Relaxed structures from a DFT study of an Al vacancy near the interface of SiO2 on the polar faces of Al0.25Ga0.75N

They can include metastable forms and reference structures, such as a clean host or a free molecule. Learned potentials proposed many of the starting structures, and made any amorphous part.

A periodic cell (Al19Ga59H6N75O73Si33, charge +1, net moment 2 μB), relaxed in r2SCAN:
265
Lattice="11.4786 0 0 -0.4415 11.4701 0 0.8757 -0.6175 24.9292" pbc="T T T"
N 2.298 8.794 0.44
N 8.495 7.12 0.493
N 4.635 11.021 0.621
N 9.394 4.091 0.717
N 3.294 5.673 0.728
N 0.16 6.397 0.708
N 5.425 7.875 0.696
N 6.239 4.826 0.783
N 1.872 0.373 0.87
N 7.214 1.828 0.933
N 1.032 3.35 0.856
N 10.752 9.519 0.854
N 7.778 10.271 0.866
N 10.357 1.09 0.965
N 4.142 2.659 0.977
Ga 10.294 7.664 1.222
Ga 4.09 9.247 1.205
Ga 3.738 0.811 1.3
Ga 11.15 4.652 1.34
Ga 8.029 5.356 1.26
Ga 1.919 6.989 1.26
Ga 7.224 8.461 1.306
Al 1.054 10.023 1.27
Ga 6.799 0.007 1.418
Ga 2.784 3.933 1.429
Al 5.019 6.121 1.383
Al 9.478 10.803 1.448
Al 0.587 1.614 1.46
Ga 8.994 2.337 1.454
Ga 5.917 3.108 1.554
N 10.282 7.677 3.205
N 4.106 9.173 3.203
N 1.112 9.949 3.193
N 3.723 0.828 3.274
N 0.616 1.612 3.328
N 11.157 4.643 3.293
N 8.035 5.397 3.255
N 5.012 6.17 3.29
N 1.972 6.973 3.253
N 7.173 8.428 3.266
N 9.449 10.745 3.331
N 6.801 -0.016 3.412
N 8.93 2.341 3.425
N 2.804 3.964 3.37
N 5.93 3.128 3.488
Al 5.428 7.952 3.847
Ga 10.805 9.452 3.843
Ga 1.948 0.297 3.866
Ga 10.322 1.081 3.93
Ga 1.025 3.402 3.947
Ga 9.382 4.161 3.936
Al 6.324 4.931 3.931
Al 3.262 5.718 3.907
Ga 0.167 6.439 3.862
Ga 8.531 7.166 3.881
Al 2.385 8.722 3.871
Ga 4.55 10.969 3.904
Ga 4.108 2.618 3.95
Ga 7.707 10.173 4.029
Ga 7.183 1.754 4.065
N 1.897 0.337 5.814
N 6.33 4.957 5.829
N 3.243 5.753 5.814
N 0.189 6.42 5.842
N 8.545 7.211 5.836
N 5.448 8.04 5.763
N 2.393 8.702 5.802
N 10.8 9.475 5.792
N 4.307 10.93 5.797
N 10.276 1.061 5.87
N 4.096 2.654 5.895
N 0.976 3.423 5.883
N 9.424 4.176 5.89
N 7.139 1.726 6.143
Al 1.922 6.966 6.417
Ga 10.322 7.717 6.442
Ga 7.241 8.561 6.401
Al 4.129 9.21 6.447
Ga 1.069 10.021 6.443
Ga 9.408 10.699 6.374
Ga 3.652 0.863 6.472
Ga 0.594 1.602 6.473
Ga 9.02 2.375 6.517
Ga 5.825 3.231 6.541
Ga 2.759 3.965 6.459
Al 11.177 4.684 6.455
Ga 8.081 5.454 6.528
Ga 5.023 6.259 6.501
N 6.671 0.536 6.769
N 6.791 0.345 8.17
N 11.196 4.705 8.338
N 1.938 6.993 8.318
N 9.44 10.798 8.317
N 3.664 0.936 8.421
N 0.65 1.602 8.415
N 9.014 2.445 8.413
N 2.806 3.956 8.394
N 10.288 7.797 8.389
N 7.139 8.558 8.383
N 4.19 9.276 8.351
N 1.073 10.122 8.412
N 5.847 3.301 8.472
N 8.036 5.485 8.476
N 5.064 6.297 8.493
Ga 0.134 6.498 8.946
Ga 2.382 8.788 8.918
Ga 7.683 10.334 8.918
Ga 4.543 11.1 8.95
Al 1.956 0.396 9.047
Ga 10.321 1.125 8.973
Al 4.103 2.721 8.961
Ga 1.032 3.421 9.042
Ga 9.443 4.233 9.038
Ga 3.275 5.724 9.039
Ga 7.241 2.071 9.056
Ga 8.524 7.291 9.072
Al 5.432 8.06 9.124
Ga 10.784 9.561 9.054
Al 6.318 5.02 9.156
N 4.084 2.774 10.79
N 7.674 10.361 10.832
N 10.304 1.151 10.87
N 9.441 4.155 10.94
N 0.158 6.534 10.868
N 2.364 8.727 10.852
N 4.552 11.076 10.941
N 2.002 0.425 10.993
N 7.257 1.975 10.976
N 0.994 3.346 10.984
N 3.206 5.764 11.022
N 8.532 7.298 11.01
N 6.32 4.981 11.106
N 5.348 8.126 11.113
N 10.82 9.623 11.053
Al 1.878 6.995 11.211
Ga 6.792 0.167 11.496
Ga 3.815 1.043 11.508
Ga 11.208 4.717 11.535
Ga 9.423 10.872 11.53
Al 0.559 1.575 11.559
Al 9.036 2.417 11.557
Ga 5.81 3.136 11.602
Ga 7.213 8.596 11.634
Al 3.954 9.389 11.634
Ga 1.179 10.092 11.572
Ga 2.745 3.935 11.668
Ga 8.167 5.464 11.665
Ga 10.325 7.785 11.732
Ga 4.976 6.264 11.806
O 5.069 1.984 13.022
O 2.711 9.809 13.096
O 11.726 0.986 13.171
O 9.32 2.169 13.242
H 2.798 3.826 13.184
H 10.516 7.904 13.247
O 6.943 -0.041 13.257
O 11.422 5.19 13.266
O 8.727 5.326 13.367
O 7.553 8.961 13.391
O 4.995 6.06 13.623
O 9.093 11.073 13.685
Si 10.308 1.117 13.949
Si 7.51 10.442 14.01
Si 10.111 5.278 14.193
Si 5.209 2.284 14.641
O 3.263 7.714 14.568
O 6.393 3.423 14.741
Si 3.02 9.302 14.673
O 4.425 10.037 14.916
Si 4.135 6.384 14.954
O 3.737 2.735 15.136
O 10.164 4.019 15.198
O 3.003 5.248 15.242
O 10.124 6.579 15.188
O 5.618 1.023 15.549
O 10.627 1.477 15.486
O 6.948 10.502 15.532
O 1.157 3.254 15.671
Si 2.692 3.764 15.822
O 1.906 9.56 15.816
O 7.767 5.608 15.869
Si 5.398 10.926 15.856
Si 11.07 2.976 16.004
Si 7.126 4.097 16.041
O 5.034 6.629 16.32
Si 8.959 6.685 16.289
O 8.646 8.282 16.518
O 8.13 3.026 16.722
O 10.937 9.667 16.652
O 5.911 4.303 17.099
Si 0.985 9.392 17.166
O 2.971 3.785 17.391
Si 9.487 9.403 17.357
O 4.932 10.575 17.351
O 10.617 3.087 17.565
Si 5.579 5.794 17.643
O 8.62 10.751 17.633
O 9.466 6.188 17.745
O 1.083 7.922 17.896
Si 9.059 2.981 18.064
O 1.461 10.52 18.252
O 6.912 6.299 18.468
O 4.382 5.652 18.709
Si 3.137 4.609 18.751
Si 5.396 -0.464 18.912
O 8.88 1.602 18.862
Si 8.416 5.791 18.917
O 9.89 8.916 18.854
Si 8.489 0.048 18.967
O 1.828 5.533 18.989
O 4.503 0.881 19.114
O 8.558 4.176 19.054
O 6.919 -0.073 19.198
Si 1.378 7.062 19.27
Si 1.713 -0.376 19.775
O 3.429 3.431 19.809
O 4.471 9.711 19.783
O 2.114 1.18 19.963
O 2.593 7.824 20.012
Si 3.603 1.848 20.077
Si 9.971 9.838 20.197
O 11.225 10.846 20.21
O 8.887 6.502 20.285
O 11.565 6.89 20.258
O 8.692 10.805 20.275
Si 3.287 9.101 20.717
O 2.192 10.287 20.832
Si 10.178 7.118 21.051
O 10.033 8.709 21.336
O 4.353 1.867 21.509
O 5.783 -0.3 22.105
O 3.653 8.629 22.239
Si 5.246 1.121 22.605
O 10.105 6.425 22.553
O 1.559 7.269 23.239
O 6.148 8.604 23.194
O 5.356 4.128 23.256
O 11.477 4.227 23.32
O 2.756 4.654 23.35
O 6.45 1.878 23.401
O 10.178 1.864 23.404
O 8.781 4.07 23.42
O 7.4 6.208 23.398
O 1.534 0.842 23.52
O 4.686 6.56 23.54
Si 2.702 8.341 23.538
Ga 6.033 10.346 23.544
O 8.737 8.28 23.593
O 7.778 10.873 23.584
O 4.123 0.623 23.749
Ga 1.194 5.529 23.676
Si 8.96 6.69 23.673
O 2.002 9.822 23.677
O 10.348 10.297 23.662
Si 10.204 3.407 23.822
Ga 7.022 3.654 23.75
Si 6.154 7.189 23.843
Ga 11.268 0.55 23.899
Si 4.208 5.028 23.851
Si 2.711 -0.094 24.036
Si 8.867 9.809 24.017
H 8.045 1.17 24.836
H 1.938 2.723 24.759
H 11.566 9.004 24.762
H 5.14 2.098 24.894

A periodic cell (Al19Ga59H6N75O73Si33, charge +1), relaxed in r2SCAN:
265
Lattice="11.4786 0 0 -0.4415 11.4701 0 0.8757 -0.6175 24.9292" pbc="T T T"
N 2.298 8.823 0.436
N 8.495 7.154 0.481
N 4.624 11.046 0.578
N 9.404 4.142 0.68
N 6.242 4.881 0.742
N 3.294 5.706 0.717
N 0.159 6.432 0.698
N 5.421 7.914 0.669
N 1.035 3.384 0.842
N 10.76 9.544 0.833
N 7.787 10.306 0.845
N 1.877 0.403 0.854
N 10.38 1.123 0.916
N 7.225 1.889 0.868
N 4.131 2.691 0.938
Ga 8.032 5.389 1.245
Ga 10.292 7.697 1.221
Ga 4.092 9.278 1.19
Ga 6.793 0.065 1.321
Ga 3.741 0.841 1.274
Ga 11.155 4.687 1.329
Ga 1.918 7.019 1.255
Ga 7.219 8.489 1.28
Al 1.056 10.053 1.265
Al 0.598 1.647 1.445
Ga 9.02 2.378 1.388
Ga 2.785 3.966 1.419
Al 5.019 6.16 1.366
Al 9.499 10.843 1.408
Ga 5.907 3.16 1.485
N 8.039 5.436 3.242
N 10.277 7.715 3.209
N 7.16 8.462 3.234
N 4.11 9.208 3.199
N 1.111 9.979 3.192
N 6.78 0.068 3.311
N 3.727 0.856 3.259
N 0.633 1.64 3.315
N 8.982 2.393 3.339
N 11.174 4.682 3.28
N 5.009 6.208 3.274
N 1.974 7.004 3.25
N 9.464 10.791 3.285
N 5.911 3.194 3.404
N 2.811 3.99 3.358
Al 5.427 7.977 3.85
Ga 10.794 9.495 3.849
Ga 7.68 10.25 3.847
Ga 1.956 0.324 3.861
Ga 10.334 1.116 3.913
Ga 7.213 1.851 3.924
Ga 4.123 2.647 3.932
Ga 1.034 3.431 3.94
Ga 9.398 4.201 3.914
Al 6.323 4.968 3.911
Al 3.263 5.743 3.899
Ga 0.166 6.475 3.864
Ga 8.52 7.21 3.881
Al 2.386 8.751 3.868
Ga 4.566 11.007 3.857
N 1.937 0.342 5.818
N 7.267 2.109 5.831
N 6.326 4.99 5.817
N 3.234 5.756 5.81
N 0.189 6.453 5.846
N 8.536 7.232 5.845
N 5.417 8.021 5.777
N 2.4 8.723 5.805
N 10.805 9.506 5.807
N 7.841 10.093 5.773
N 4.324 10.93 5.788
N 10.335 1.115 5.859
N 4.113 2.66 5.882
N 0.999 3.447 5.878
N 9.463 4.229 5.869
Al 1.923 6.974 6.423
Ga 3.676 0.887 6.503
Ga 0.629 1.633 6.479
Ga 9.051 2.418 6.482
Ga 5.856 3.233 6.518
Ga 2.776 3.969 6.461
Al 11.199 4.708 6.457
Ga 8.088 5.453 6.522
Ga 5.002 6.244 6.511
Ga 10.314 7.743 6.461
Ga 7.161 8.449 6.523
Al 4.125 9.189 6.48
Ga 1.078 10.03 6.462
Ga 9.502 10.795 6.467
N 11.194 4.676 8.343
N 1.936 6.965 8.324
N 3.674 0.898 8.444
N 0.657 1.582 8.423
N 8.996 2.392 8.39
N 2.817 3.924 8.398
N 10.286 7.778 8.412
N 4.183 9.231 8.381
N 1.081 10.1 8.43
N 9.462 10.775 8.391
N 5.862 3.243 8.459
N 8.041 5.444 8.476
N 5.062 6.254 8.508
N 7.138 8.475 8.472
N 6.774 0.121 8.66
Ga 2.377 8.754 8.943
Ga 10.322 1.107 9.002
Al 4.116 2.686 8.971
Ga 9.435 4.181 9.035
Ga 0.129 6.471 8.956
Ga 7.708 10.25 9.007
Al 1.958 0.375 9.072
Ga 7.229 1.976 9.051
Ga 1.038 3.398 9.052
Ga 3.273 5.691 9.05
Ga 8.532 7.235 9.117
Ga 10.798 9.538 9.098
Ga 4.514 11.035 9.06
Al 6.324 4.968 9.154
Al 5.425 8.01 9.179
N 4.09 2.737 10.8
N 10.307 1.125 10.899
N 9.441 4.111 10.941
N 0.159 6.497 10.878
N 2.365 8.689 10.876
N 7.707 10.292 10.927
N 2.001 0.399 11.018
N 7.262 1.937 11
N 0.997 3.316 10.994
N 3.205 5.728 11.033
N 4.525 11.029 11.044
N 6.321 4.941 11.11
N 8.543 7.249 11.054
N 10.838 9.588 11.094
Al 1.877 6.958 11.228
N 5.346 8.085 11.161
Ga 6.799 0.12 11.526
Ga 11.205 4.681 11.539
Ga 3.811 1.019 11.561
Al 0.559 1.547 11.584
Al 9.035 2.38 11.583
Ga 5.818 3.096 11.609
Ga 1.19 10.062 11.614
Ga 9.447 10.84 11.578
Ga 2.749 3.9 11.675
Ga 8.168 5.413 11.679
Ga 7.221 8.538 11.699
Al 3.943 9.339 11.688
Ga 4.976 6.219 11.822
Ga 10.337 7.747 11.762
O 5.06 1.965 13.043
O 2.66 9.773 13.12
O 11.723 0.951 13.196
H 2.797 3.786 13.192
O 6.958 -0.055 13.294
O 9.323 2.136 13.269
O 11.405 5.152 13.273
H 10.538 7.864 13.275
O 8.71 5.257 13.386
O 7.538 8.922 13.459
O 4.99 6.026 13.64
O 9.098 11.039 13.739
Si 10.309 1.085 13.982
Si 7.507 10.415 14.052
Si 10.098 5.24 14.204
O 3.268 7.7 14.582
Si 5.202 2.272 14.658
Si 3.003 9.283 14.691
O 6.386 3.409 14.758
O 4.404 10.039 14.9
Si 4.131 6.364 14.967
O 3.73 2.724 15.149
O 10.162 3.997 15.226
O 10.107 6.555 15.184
O 2.988 5.237 15.251
O 10.632 1.456 15.516
O 5.609 1.014 15.57
O 6.923 10.478 15.569
O 1.154 3.237 15.694
Si 2.687 3.753 15.835
O 1.9 9.547 15.837
O 7.754 5.597 15.881
Si 5.373 10.912 15.863
Si 11.069 2.956 16.031
Si 7.119 4.084 16.057
O 5.028 6.611 16.333
Si 8.949 6.672 16.292
O 8.641 8.271 16.519
O 10.927 9.658 16.647
O 8.127 3.019 16.739
O 5.907 4.29 17.119
Si 0.969 9.392 17.177
O 4.872 10.559 17.347
O 2.978 3.781 17.4
Si 9.479 9.396 17.354
O 10.615 3.072 17.59
O 8.62 10.749 17.628
Si 5.575 5.782 17.658
O 9.46 6.178 17.748
O 1.073 7.927 17.91
Si 9.055 2.973 18.082
O 1.435 10.53 18.255
O 6.909 6.292 18.48
O 4.379 5.647 18.725
Si 3.128 4.612 18.757
Si 5.366 -0.459 18.902
O 8.869 1.593 18.877
Si 8.414 5.785 18.925
O 9.885 8.914 18.852
Si 8.471 0.04 18.958
O 1.819 5.535 18.979
O 4.483 0.891 19.111
O 8.556 4.172 19.07
O 6.896 -0.076 19.155
Si 1.375 7.062 19.276
Si 1.685 -0.37 19.778
O 3.4 3.438 19.821
O 4.447 9.725 19.787
O 2.098 1.182 19.973
O 2.594 7.814 20.022
Si 3.584 1.855 20.078
Si 9.952 9.843 20.192
O 11.19 10.871 20.204
O 8.887 6.504 20.288
O 11.565 6.888 20.264
O 8.654 10.785 20.27
Si 3.268 9.107 20.716
O 2.151 10.273 20.829
Si 10.178 7.125 21.049
O 10.034 8.717 21.331
O 4.343 1.886 21.503
O 5.803 -0.264 22.064
O 3.651 8.659 22.241
Si 5.258 1.146 22.583
O 10.109 6.445 22.555
O 6.158 8.618 23.142
O 5.348 4.159 23.237
O 1.555 7.299 23.231
O 11.487 4.256 23.279
O 2.752 4.683 23.343
O 6.457 1.918 23.369
O 10.191 1.897 23.382
O 8.787 4.098 23.381
O 7.401 6.231 23.383
O 1.557 0.87 23.48
O 4.681 6.589 23.525
Si 2.698 8.367 23.537
Ga 6.024 10.356 23.498
O 8.208 -0.578 23.575
O 8.734 8.306 23.578
O 10.346 10.331 23.626
O 4.145 0.623 23.729
Ga 7.024 3.703 23.712
Ga 1.19 5.56 23.664
Si 8.96 6.717 23.665
O 1.995 9.846 23.673
Si 10.213 3.445 23.788
Si 4.204 5.058 23.84
Si 6.152 7.216 23.818
Ga 11.291 0.58 23.857
Si 2.72 -0.07 24.018
Si 8.871 9.837 23.994
H 1.942 2.759 24.745
H 11.587 9.013 24.74
H 8.061 1.244 24.771
H 5.102 2.128 24.854

A periodic cell (Al19Ga59H6N75O73Si33, charge -3), relaxed in r2SCAN:
265
Lattice="11.4786 0 0 -0.4415 11.4701 0 0.8757 -0.6175 24.9292" pbc="T T T"
N 2.327 8.831 0.442
N 8.52 7.164 0.497
N 4.657 11.059 0.579
N 9.436 4.145 0.665
N 6.271 4.883 0.734
N 3.325 5.706 0.719
N 0.191 6.436 0.712
N 5.445 7.926 0.68
N 7.259 1.892 0.849
N 1.066 3.385 0.843
N 10.79 9.558 0.838
N 7.818 10.333 0.836
N 1.914 0.412 0.85
N 10.412 1.124 0.905
N 4.164 2.687 0.924
Ga 4.129 9.299 1.247
Ga 3.782 0.843 1.338
Ga 8.063 5.388 1.276
Ga 1.954 7.026 1.293
Ga 10.326 7.71 1.26
Ga 7.248 8.518 1.329
Al 1.089 10.062 1.305
Ga 6.822 0.083 1.4
Ga 9.045 2.379 1.419
Ga 2.822 3.958 1.441
Ga 11.184 4.686 1.359
Al 5.054 6.165 1.389
Al 0.627 1.647 1.47
Ga 5.942 3.152 1.504
Al 9.523 10.851 1.451
N 8.081 5.431 3.241
N 10.322 7.718 3.221
N 7.2 8.466 3.243
N 4.152 9.211 3.205
N 1.157 9.98 3.203
N 6.817 0.079 3.312
N 3.77 0.86 3.273
N 0.673 1.643 3.319
N 9.026 2.393 3.332
N 11.212 4.685 3.288
N 5.047 6.207 3.276
N 2.015 7.009 3.258
N 9.51 10.8 3.295
N 5.942 3.2 3.39
N 2.846 3.996 3.36
Ga 2.007 0.331 3.905
Al 6.364 4.955 3.935
Al 3.306 5.743 3.921
Ga 0.208 6.475 3.898
Ga 8.554 7.216 3.912
Al 5.47 7.988 3.873
Al 2.442 8.761 3.907
Ga 10.827 9.51 3.895
Ga 10.366 1.118 3.953
Ga 4.174 2.647 3.962
Ga 1.073 3.428 3.964
Ga 9.433 4.184 3.956
Ga 7.708 10.281 3.986
Ga 4.63 11.025 4.008
Ga 7.25 1.851 4.051
N 1.954 0.358 5.832
N 6.366 4.998 5.816
N 3.277 5.746 5.819
N 8.599 7.18 5.847
N 5.467 8.02 5.777
N 2.45 8.683 5.822
N 10.889 9.496 5.828
N 7.854 10.146 5.819
N 4.415 10.934 5.847
N 10.376 1.113 5.876
N 7.29 2.03 5.88
N 4.157 2.658 5.891
N 1.05 3.444 5.89
N 9.538 4.218 5.885
N 0.252 6.435 5.863
Al 1.98 6.971 6.44
Ga 10.359 7.738 6.446
Al 4.199 9.26 6.449
Ga 1.158 10.03 6.449
Ga 9.48 10.765 6.439
Ga 3.769 0.826 6.466
Ga 0.657 1.619 6.483
Ga 9.004 2.378 6.46
Ga 5.97 3.166 6.486
Ga 2.838 3.947 6.465
Al 11.246 4.694 6.474
Ga 8.139 5.422 6.509
Ga 5.069 6.249 6.48
Ga 7.259 8.519 6.453
N 3.713 0.896 8.438
N 0.719 1.578 8.434
N 9.057 2.399 8.389
N 2.865 3.921 8.409
N 11.262 4.668 8.368
N 2.002 6.968 8.358
N 10.365 7.751 8.403
N 7.24 8.456 8.424
N 4.255 9.206 8.41
N 1.163 10.09 8.431
N 9.538 10.767 8.396
N 5.915 3.233 8.455
N 8.104 5.426 8.48
N 5.127 6.223 8.476
N 6.851 0.117 8.735
Ga 10.372 1.116 8.95
Al 4.181 2.669 8.934
Ga 7.716 10.286 8.918
Ga 4.658 11.084 8.905
Ga 7.273 1.905 8.99
Ga 9.487 4.156 9.031
Ga 3.347 5.683 9.03
Ga 0.2 6.458 8.966
Ga 2.452 8.766 8.952
Ga 10.874 9.522 9.036
Al 2.021 0.365 9.075
Ga 1.096 3.378 9.063
Al 6.383 4.934 9.119
Ga 8.597 7.229 9.08
Al 5.556 7.966 9.06
N 4.137 2.717 10.777
N 10.361 1.138 10.868
N 0.263 6.493 10.903
N 7.816 10.236 10.905
N 2.028 0.386 11.037
N 7.329 1.965 11.003
N 1.051 3.296 11.029
N 9.515 4.103 10.956
N 3.285 5.725 11.021
N 8.641 7.214 11.032
N 5.528 8.006 11.038
N 2.489 8.714 10.962
N 10.933 9.547 11.03
N 4.582 11.031 11.016
N 6.372 4.927 11.098
Al 1.981 6.974 11.232
Al 4.218 9.277 11.264
Ga 9.544 10.809 11.327
Ga 6.895 0.104 11.369
Ga 3.851 0.978 11.504
Ga 11.272 4.679 11.54
Al 0.587 1.513 11.615
Al 9.071 2.366 11.582
Ga 5.878 3.064 11.56
Ga 2.822 3.883 11.646
Ga 8.22 5.395 11.633
Ga 10.417 7.746 11.729
Ga 7.361 8.527 11.675
Ga 1.216 10.058 11.721
Ga 5.053 6.205 11.779
O 5.027 1.98 13.034
O 6.962 -0.073 13.187
O 11.65 0.853 13.203
H 2.858 3.851 13.171
H 10.551 7.863 13.249
O 9.323 2.094 13.28
O 11.376 5.136 13.3
O 8.662 5.257 13.385
O 7.508 8.895 13.467
O 1.765 9.766 13.453
O 4.964 6.13 13.63
Si 10.249 1.01 14.026
Si 7.424 10.402 14.046
O 8.987 11.032 14.094
Si 10.051 5.254 14.187
O 3.205 7.797 14.537
Si 5.133 2.302 14.62
O 6.305 3.454 14.741
Si 2.68 9.331 14.683
O 4.021 10.261 14.71
Si 4.069 6.468 14.921
O 3.673 2.783 15.146
O 2.942 5.318 15.224
O 10.046 6.575 15.176
O 10.087 4.042 15.256
O 10.647 1.495 15.531
O 6.621 10.363 15.487
O 5.53 1.054 15.559
O 1.097 3.334 15.699
Si 5.114 10.915 15.723
Si 2.637 3.833 15.798
O 7.663 5.645 15.864
Si 11.018 2.996 16.02
Si 7.032 4.131 16.022
O 1.913 9.447 16.098
O 4.937 6.678 16.334
Si 8.876 6.697 16.26
O 8.557 8.289 16.502
O 8.042 3.067 16.703
O 10.862 9.654 16.652
O 5.828 4.339 17.099
O 4.611 10.535 17.224
Si 0.858 9.363 17.29
Si 9.393 9.427 17.309
O 2.917 3.858 17.374
O 8.518 10.779 17.532
O 10.534 3.092 17.59
Si 5.486 5.828 17.636
O 9.371 6.202 17.729
Si 8.964 2.997 18.041
O 0.906 7.896 18.014
O 1.263 10.517 18.375
O 6.822 6.324 18.471
O 4.307 5.668 18.73
O 8.72 1.605 18.809
Si 3.063 4.623 18.761
O 9.782 8.982 18.828
Si 4.757 10.993 18.766
Si 8.327 0.047 18.851
Si 8.327 5.804 18.902
O 6.747 -0.112 18.971
O 4.346 0.889 19.014
O 8.464 4.188 19.042
O 1.744 5.519 19.048
Si 1.284 7.041 19.349
O 4.301 9.752 19.728
O 3.324 3.413 19.789
Si 1.559 -0.376 19.89
O 2.523 7.8 20.047
O 2.034 1.162 20.069
Si 3.528 1.834 20.066
Si 9.809 9.882 20.187
O 8.498 10.813 20.181
O 8.804 6.503 20.272
O 11.479 6.883 20.331
O 11.052 10.908 20.31
Si 3.192 9.105 20.733
O 2.037 10.23 20.895
Si 10.07 7.133 21.069
O 9.874 8.728 21.295
O 4.395 1.858 21.421
O 5.813 -0.294 22.073
O 3.652 8.645 22.221
Si 5.279 1.134 22.554
O 10.047 6.455 22.554
O 6.156 8.627 23.145
O 5.368 4.169 23.23
O 1.585 7.306 23.235
O 6.48 1.926 23.302
O 10.274 1.921 23.334
O 11.485 4.313 23.255
O 2.78 4.694 23.335
O 8.799 4.066 23.355
O 7.405 6.245 23.401
O 8.236 -0.578 23.521
O 1.58 0.853 23.456
O 4.696 6.597 23.529
Ga 6.046 10.367 23.546
O 8.739 8.325 23.593
Si 2.733 8.368 23.566
O 10.36 10.34 23.577
O 4.146 0.668 23.685
Ga 7.041 3.699 23.738
Ga 1.221 5.568 23.705
Si 8.951 6.741 23.715
O 2.051 9.857 23.661
Si 10.24 3.457 23.786
Si 6.161 7.235 23.849
Ga 11.317 0.58 23.879
Si 4.229 5.063 23.859
Si 2.751 -0.06 24.029
Si 8.894 9.859 24.006
H 1.972 2.759 24.748
H 11.616 9.025 24.747
H 8.1 1.23 24.755
H 5.112 2.108 24.841
